DFT results

Q: What does r2SCAN with semicore states give for an O atom (bonded to 4 In at 2.15 to 2.30 Å) in amorphous In-Ga-Zn oxide (In:Ga:Zn = 10:1:1) (defect-free, quenched sample 3) (remark: such values missed their lab check; a learned potential made the glass)?
A: The C_Q(¹⁷O) is 1.27 MHz.

Task: estimate the r2SCAN with semicore states result for an O atom (bonded to 2 In and 1 Ga at 1.81 to 2.50 Å) in a-InGaZnO (In:Ga:Zn = 2:2:1) (quenched, defect-free, sample ID 3) (remark: such values missed their lab check; a learned potential made the glass).
Answer: C_Q(¹⁷O) 5.60 MHz

Task: estimate the r2SCAN with semicore states result for an O atom (bonded to 2 In and 1 Zn at 1.99 to 2.09 Å) in non-crystalline InGaZnO4 formed by cooling at 270 kelvin per picosecond (quenched, defect-free, sample ID 7) (remark: such values missed their lab check; a learned potential made the glass).
Answer: C_Q(¹⁷O) 6.04 MHz

Task: estimate the LAK on r2SCAN geometries result for an O atom (bonded to 1 In, 1 Ga and 2 Zn at 1.90 to 2.17 Å) in a-InGaZnO (In:Ga:Zn = 1:1:4) (quenched, defect-free, sample ID 1) (remark: such values missed their lab check; a learned potential made the glass).
Answer: C_Q(¹⁷O) -2.18 MHz

Q: What does HSE06 on r2SCAN geometries give for an O atom (bonded to 2 In and 2 Zn at 1.92 to 2.13 Å) in a-InGaZnO (In:Ga:Zn = 4:2:3) (quenched, defect-free, sample ID 2) (remark: such values missed their lab check; a learned potential made the glass)?
A: The C_Q(¹⁷O) is -0.91 MHz.

Task: estimate the LAK on r2SCAN geometries result for an O atom (bonded to 1 Ga and 2 Zn; 3.59 Å from the defect) at interstitial H (charge +1; as a hydroxyl; nearest metals Zn at 2.4 Å, Ga at 2.6 Å, Ga at 2.6 Å, Zn at 2.8 Å and Zn at 2.8 Å) in amorphous Ga-Zn mixed oxide with a molar Ga-to-Zn ratio of 5:1 (remark: such values missed their lab check; a learned potential made the glass).
Answer: C_Q(¹⁷O) 5.97 MHz

Task: estimate the HSE06 on r2SCAN geometries result for an O atom (bonded to 1 In and 2 Ga; 3.94 Å from the defect) at interstitial H (charge -1; as a hydroxyl; nearest metals Ga at 2.4 Å, Ga at 2.4 Å, In at 2.6 Å, In at 2.6 Å and Ga at 3.0 Å) in a-InGaZnO (In:Ga:Zn = 1:3:2) (remark: such values missed their lab check; a learned potential made the glass; it may ionize in a larger cell; metals trap two of the electrons, and in HSE06 such forms are almost never as stable as charge +1).
Answer: C_Q(¹⁷O) 6.00 MHz

Task: estimate the LAK on r2SCAN geometries result for an O atom (bonded to 4 In at 2.09 to 2.32 Å) (the lower in coupling of 2 such) in amorphous In2O3 (defect-free, quenched sample 2) (remark: such values missed their lab check; a learned potential made the glass).
Answer: C_Q(¹⁷O) -1.79 MHz

Task: estimate the DFT-r2SCAN result for an O atom (bonded to 2 Ga and 1 Zn; 3.49 Å from the defect) at an O vacancy (charge +2; the missing O was bonded to 2 In and 2 Ga; nearest metals In at 2.2 Å, In at 2.5 Å, Ga at 2.5 Å, Ga at 2.6 Å and In at 3.0 Å) in a-InGaZnO (In:Ga:Zn = 2:1:1) (remark: such values missed their lab check; a learned potential made the glass; includes a lasting rearrangement of the glass).
Answer: C_Q(¹⁷O) 3.94 MHz and electric-field-gradient (EFG) asymmetry η 0.86

Task: estimate the LAK on r2SCAN geometries result for an O atom (bonded to 2 In and 1 Ga; 3.37 Å from the defect) at an O vacancy (charge 0; the missing O was bonded to 1 In and 2 Ga; nearest metals In at 1.6 Å, Ga at 1.7 Å, Ga at 2.1 Å, Ga at 3.5 Å and Ga at 3.7 Å) in a-InGaZnO (In:Ga:Zn = 1:2:1) (remark: such values missed their lab check; a learned potential made the glass).
Answer: C_Q(¹⁷O) 4.70 MHz

Task: estimate the DFT-r2SCAN result for an O atom (bonded to 1 In and 2 Ga; to 1 In and 3 Ga without the defect; 2.64 Å from the defect) at an O vacancy holding two H (charge +2; as one H on metal and a hydroxyl; the missing O was bonded to 3 Ga; nearest metals Ga at 1.8 Å, Ga at 2.4 Å, Ga at 2.8 Å, Ga at 2.9 Å and Ga at 3.1 Å) in a-InGaZnO (In:Ga:Zn = 1:4:1) (remark: such values missed their lab check; a learned potential made the glass).
Answer: C_Q(¹⁷O) 3.52 MHz and electric-field-gradient (EFG) asymmetry η 0.20

Q: What does DFT-r2SCAN give for an O atom (bonded to 4 Zn; 2.82 Å from the defect) at an O vacancy holding one H (charge +1; as H on metal; the missing O was bonded to 1 In and 3 Zn; nearest metals Zn at 1.9 Å, Zn at 2.0 Å, In at 2.4 Å, Zn at 2.8 Å and Zn at 3.1 Å) in amorphous In-Zn mixed oxide with a molar In-to-Zn ratio of 1:5 (remark: such values missed their lab check; a learned potential made the glass)?
A: The C_Q(¹⁷O) is 1.65 MHz and the electric-field-gradient (EFG) asymmetry η is 0.52.

Task: estimate the LAK on r2SCAN geometries result for an O atom (bonded to 2 In and 1 Ga; 3.26 Å from the defect) at an O vacancy (charge 0; the missing O was bonded to 2 In and 1 Ga; nearest metals In at 1.5 Å, In at 1.8 Å, Ga at 1.9 Å, Ga at 3.5 Å and In at 3.6 Å) in amorphous In-Ga mixed oxide with a molar In-to-Ga ratio of 2:1 (remark: such values missed their lab check; a learned potential made the glass).
Answer: C_Q(¹⁷O) 4.23 MHz

Q: What does HSE06 on r2SCAN geometries give for an O atom (bonded to 1 In and 3 Zn; 3.80 Å from the defect) at an O vacancy (charge 0; the missing O was bonded to 1 In, 1 Ga and 2 Zn; nearest metals Ga at 1.5 Å, In at 2.0 Å, Zn at 2.1 Å, Zn at 2.8 Å and Zn at 2.9 Å) in a-InGaZnO (In:Ga:Zn = 5:1:6) (remark: such values missed their lab check; a learned potential made the glass)?
A: The C_Q(¹⁷O) is -4.95 MHz.

Task: estimate the r2SCAN with semicore states result for an O atom (bonded to 1 Ga and 2 Zn at 1.88 to 1.96 Å) in a-InGaZnO (In:Ga:Zn = 1:3:6) (quenched, defect-free, sample ID 3) (remark: such values missed their lab check; a learned potential made the glass).
Answer: C_Q(¹⁷O) 2.29 MHz

Q: What does HSE06 on r2SCAN geometries give for an O atom (bonded to 3 In and 1 Ga; 3.08 Å from the defect) at an O vacancy (charge 0; the missing O was bonded to 3 In; nearest metals In at 1.8 Å, In at 2.0 Å, In at 2.0 Å, Ga at 3.2 Å and In at 3.6 Å) in amorphous In-Ga mixed oxide with a molar In-to-Ga ratio of 1:1 (remark: such values missed their lab check; a learned potential made the glass; the sign means little, as η is near 1)?
A: The C_Q(¹⁷O) is 1.61 MHz.

Task: estimate the DFT-r2SCAN result for an O atom (bonded to 2 In and 2 Zn; 3.08 Å from the defect) at an O vacancy holding one H (charge +1; as H on metal; the missing O was bonded to 2 In, 1 Ga and 1 Zn; nearest metals In at 2.0 Å, In at 2.2 Å, Zn at 2.5 Å, Ga at 2.8 Å and Zn at 3.6 Å) in a-InGaZnO (In:Ga:Zn = 5:1:3) (remark: such values missed their lab check; a learned potential made the glass; the structure isn't a minimum in HSE06).
Answer: C_Q(¹⁷O) -1.98 MHz and electric-field-gradient (EFG) asymmetry η 0.81

Q: What does DFT-r2SCAN give for an O atom (bonded to 1 Ga and 3 Zn at 1.91 to 2.12 Å) in amorphous Ga-Zn mixed oxide with a molar Ga-to-Zn ratio of 1:5 (quenched, defect-free, sample ID 2) (remark: such values missed their lab check; a learned potential made the glass)?
A: The C_Q(¹⁷O) is 2.39 MHz and the electric-field-gradient (EFG) asymmetry η is 0.68.